DFT results

1. Y2MnTiO6 (P4/mmm, No. 123): GGA-PBE (remark: doubtful) spin polarisation of the electronic states near the Fermi level -36.26 %, maximum local spin moment 2.771 μ_B
2. HfV4S5Se5 (P3m1, No. 156): PBE+D3(BJ) (remark: doubtful) spin polarisation of the electronic states near the Fermi level 33.83 %
3. Sr3HfRuO7 (I4mm), +0.8% biaxial strain in the (001) plane: GGA-PBE spin polarisation of the electronic states near the Fermi level -51.86 %, maximum local spin moment 1.512 μ_B, average in-plane normal stress (+ tensile, − compressive) 2.066 GPa
4. Sr2FeNiO6 (P4/mmm), +2.25% shear strain between [001] and [100]: GGA-PBE (remark: doubtful) spin polarisation of the electronic states near the Fermi level -40.85 %
5. Fe (Fd-3m, No. 227): GGA-PBE spin polarisation of the electronic states near the Fermi level -31.12 %, maximum local spin moment 2.931 μ_B [lab value: Fe (γ, Fm-3m): ordered moment 0.7 μB (for Fe, neutron diffraction)]
6. MoCoSi (F-43m, No. 216): MS2 (remark: doubtful) spin polarisation of the electronic states near the Fermi level 73.98 %
7. V2STe2 (P-6m2, No. 187), +5.4% shear strain between [1-100] and [11-20]: GGA-PBEsol spin polarisation of the electronic states near the Fermi level -52.20 %, maximum local spin moment 1.102 μ_B, strain energy per atom 3.680 meV per atom, shearing stress (τ) 1.220 GPa
8. Bi2RuFeO6 (R3, No. 146), +3% biaxial strain in the (0001) plane: GGA-PBEsol (remark: doubtful) spin polarisation of the electronic states near the Fermi level 38.36 %
9. hexagonal ErSi2: GGA-PBEsol spin polarisation of the electronic states near the Fermi level -84.33 %, maximum local spin moment 2.405 μ_B
10. Sr2Cu3O4Br2 (I4/mmm, No. 139), +1% uniaxial strain along [001]: GGA-PBEsol spin polarisation of the electronic states near the Fermi level 10.08 %, maximum local spin moment 0.453 μ_B, strain energy per atom 0.120 meV per atom, axial stress under uniaxial loading (tensile positive) 0.387 GPa
11. Sr2ZrRuO6 (I4/m, No. 87), -4.5% biaxial strain in the (001) plane: r²SCAN+rVV10 spin polarisation of the electronic states near the Fermi level -100 %, maximum local spin moment 1.444 μ_B
12. Zn2MnSi (Fm-3m), at 12 GPa: r²SCAN spin polarisation of the electronic states near the Fermi level -31.36 %, maximum local spin moment 3.637 μ_B
13. Co2PI (P-6m2), on the lattice of Mn2PI: GGA-PBE (remark: doubtful) spin polarisation of the electronic states near the Fermi level -42.15 %
14. double perovskite Ba2CaIrO6: GGA-PBEsol spin polarisation of the electronic states near the Fermi level 25.78 %, maximum local spin moment 1.283 μ_B
15. H2CoO2 (P-3m1, No. 164), -1.5% biaxial strain in the (0001) plane: r²SCAN spin polarisation of the electronic states near the Fermi level -100 %, maximum local spin moment 2.703 μ_B
16. La3FeAl2O9 (P4/mmm, No. 123), +1.5% uniaxial strain along [001]: GGA-PBE (remark: doubtful: the k-mesh, or the interpolation on it, may be too coarse) spin polarisation of the electronic states near the Fermi level -52.28 %, maximum local spin moment 2.118 μ_B